DFT results

r2SCAN+U+rVV10 shifted to the HSE06 gap run on MnRbBr2F [P4/mmm] finished: E_onset (direct absorption, α = 1/μm) = 5.28 eV, calculated optical absorption onset relative to Eg = 0.25 eV, E_onset (direct absorption, α = 10/μm) = 5.62 eV, direct optical absorption coefficient α at λ = 589 nm = 0.00 per μm, ideal solar cell efficiency η (thickness L = 0.5 μm, direct absorption) = 0.0 %
DFT-r2SCAN run on Zr6CuN4 [Cmcm] finished: DOS at EF = 0.32 per eV per atom